Simulation summary

* platinum diffusion along the Σ5 (310)[001] symmetric tilt grain boundary in fcc rhodium: r2SCAN (remark: this method missed its lab check) energy change on segregation from the lowest-energy site in bulk Rh (negative if energetically favourable) -0.19 eV